Simulation summary

[DFT (r2SCAN)] Au2PdAl in Cmcm, #63: perceptual lightness L* = 82, a* value = 1, CIE 1976 b* coordinate = 7, CIELAB chroma C* = 7
[DFT (r2SCAN)] Y2CuGe in Amm2: elastic modulus c11 = 139 GPa, elastic modulus c12 = 55.0 GPa, elastic modulus c13 = 50.9 GPa, elastic modulus c22 = 133 GPa, elastic modulus c23 = 43.1 GPa, elastic modulus c33 = 132 GPa
[DFT (r2SCAN)] Ba2Pt6AlSi in R-3m, #166: G = 29.0 GPa, elastic modulus (E) = 80.3 GPa, Poisson's ratio σ = 0.39, density = 11.7 g/cm³, K = 116 GPa, universal anisotropy index A^U = 1.5
[r²SCAN+U+rVV10] Tl2MnF5·H2O in Cmcm, #63: electric field gradient V_zz at O = -12.4 ×10²¹ V/m², asymmetry parameter of the electric field gradient at O = 0.91, absolute value of the nuclear quadrupole coupling constant of oxygen = 7.67 MHz, highest pure quadrupole resonance frequency of oxygen = 2.06 MHz, electric field gradient V_zz at H = 3.50 ×10²¹ V/m², asymmetry parameter of the electric field gradient at H = 0.11